Calculated properties

formula & symmetry & functional & calculated band-gap energy [eV] \\
\hline
Rb3Ca2MgCl9 & P-3m1 & HSE & 6.51 \\